{"formula": "tetragonal AlHO₃Sr₂", "sg": "I4mm", "case": "(110) biaxial strain, ε = -1.5%", "xc": "HISS+SOC", "theoretical smallest valence-to-conduction band gap at the same k-point [eV]": 6.753}
{"formula": "orthorhombic CN₂Nb₂Ta₂", "sg": "Imm2", "xc": "r2SCAN", "V/N [Å³ per atom]": 12}
{"formula": "tetragonal Al₂HfZn", "sg": "I4/mmm", "case": "in the TaZnAl₂ lattice", "xc": "rSCAN", "mean density of states in a window of roughly ±0.2 eV centred on E_F [states/eV per atom]": 0.578, "mean Fermi velocity ⟨v_F⟩ [10⁵ m/s]": 5.286}
{"formula": "2H-S₂Sn", "sg": "P3̄m1", "case": "(0001) biaxial strain, ε = -4.5%", "xc": "r²SCAN+D3(BJ)", "V/N [Å³ per atom]": 22}
{"formula": "orthorhombic Co₄HfSi₄Ta", "sg": "Cmmm", "xc": "PBEsol", "mean density of states in a window of roughly ±0.2 eV centred on E_F [states/eV per atom]": 0.461, "Hill-averaged shear modulus G_H [GPa]": 117.6, "Hill-averaged Young's modulus [GPa]": 299.2, "Poisson's ratio ν_H in the Hill approximation": 0.272, "polycrystalline longitudinal sound velocity [km s⁻¹]": 6.367, "aggregate shear-wave velocity V_S [km s⁻¹]": 3.561}
{"formula": "tetragonal Pt₃Rh", "sg": "P4/mmm", "xc": "r2SCAN", "resistivity–mean free path product in the basal plane [10⁻¹⁶ Ω m²]": 3.740, "ρλ product along [001] [10⁻¹⁶ Ω m²]": 4.505, "E − E(Pm3̄m) [meV atom⁻¹]": 0.80}
{"formula": "Mo4C3", "sg": "Cmmm", "xc": "PBEsol", "V/N [Å³ per atom]": 11}
{"formula": "tetragonal Al₆Cu₂Pt₃Rh", "sg": "I4mm", "xc": "optB88-vdW", "V/N [Å³ per atom]": 14}
{"formula": "MgCd4S2Se3", "sg": "R3m", "case": "-4.5% uniaxial strain along [0001]", "xc": "Hartree-Fock", "theoretical band gap E_g [eV]": 7.8}
{"formula": "scheelite O₄SrW", "case": "uniaxial strain ε = -1.5% along [110]", "xc": "PBEsol", "static ε_r": 10, "measured": "unstrained O4SrW (scheelite, I41/a): static permittivity 8.1 (ceramic, microwave frequency)"}
{"formula": "tetragonal BiEr₂S₂", "sg": "I4/mmm", "xc": "HSE06", "mean density of states in a window of roughly ±0.2 eV centred on E_F [states/eV per atom]": 0.369, "spin polarization P close to the Fermi level [%]": -92.88, "largest local spin magnetic moment μ_spin [μ_B]": 3.006}
{"formula": "orthorhombic Nb₅Ni", "sg": "Cmmm", "xc": "PBEsol", "lowest optical-branch frequency at the BZ center (negative for an imaginary mode) [cm⁻¹]": 99.86}
{"formula": "rhombohedral Ca₂PdRh₃", "sg": "R3̄m", "xc": "PBEsol", "remark": "without LO-TO splitting", "highest-frequency Γ mode without LO–TO splitting [cm⁻¹]": 270}
{"formula": "tetragonal Ga₂Se₂Te", "sg": "I4₁md", "xc": "PBEsol", "remark": "without LO-TO splitting", "highest-frequency Γ mode without LO–TO splitting [cm⁻¹]": 283}
{"formula": "rhombohedral ordered Cd₀.₂₅Zn₀.₇₅S", "sg": "R3m", "xc": "r2SCAN", "remark": "without LO-TO splitting", "highest-frequency Γ mode without LO–TO splitting [cm⁻¹]": 344}
{"formula": "rhombohedral LaO₆Ra₂Sb", "sg": "R3̄", "case": "+1.5% uniaxial deformation along [112̄0], cell otherwise fixed", "xc": "PBEsol", "average nearest-neighbor distance ⟨d_NN⟩ [Å]": 2.236, "shortest center-to-vertex distance in the Ra coordination polyhedron [Å]": 2.954, "maximum first-shell Ra–neighbour separation r_max [Å]": 3.266}
{"formula": "Pt3Pd", "sg": "I4/mmm", "case": "+1.5% biaxial strain in the (001) plane", "xc": "rMS-RPBEl", "mean density of states in a window of roughly ±0.2 eV centred on E_F [states/eV per atom]": 1.693, "mean Fermi velocity ⟨v_F⟩ [10⁵ m/s]": 3.139, "strain energy [meV atom⁻¹]": 3.726, "average of the two in-plane principal stresses (tension taken as positive) [GPa]": 2.671}
{"formula": "hexagonal GaMgPd", "sg": "P6̄m2", "xc": "PBEsol+DMFT", "theoretical band gap E_g [eV]": 0.0}
{"formula": "triclinic AgAlBrCl₃", "sg": "P1", "xc": "PBEsol", "heat of formation [eV atom⁻¹]": -1.2}
{"formula": "L12 HfPt3", "sg": "Pm-3m", "case": "-1.5% biaxial strain in the (001) plane", "xc": "SevenNet-0 (machine-learned potential)", "remark": "without LO-TO splitting", "highest-frequency Γ mode without LO–TO splitting [cm⁻¹]": 127}
{"formula": "tetragonal MoNbV₂", "sg": "P4/mmm", "xc": "r2SCAN", "lowest optical-branch frequency at the BZ center (negative for an imaginary mode) [cm⁻¹]": 116.0}
{"formula": "orthorhombic AlAsIn₃Sb₃", "sg": "Amm2", "xc": "MS-PBEl", "V/N [Å³ per atom]": 32}
{"formula": "tetragonal AsO₈VY₂", "sg": "I4̄m2", "xc": "r2SCAN", "highest Γ-point phonon frequency of the simulation cell [cm⁻¹]": 913.5, "ΔH_mix relative to YVO₄ (I41/amd) and YAsO₄ (I41/amd) [meV atom⁻¹]": -0.228}
{"formula": "BaHfAs2O8", "sg": "C2/m", "xc": "PBEsol", "remark": "doubtful", "harmonic mean of the directional hole effective masses [m_0]": 3.588}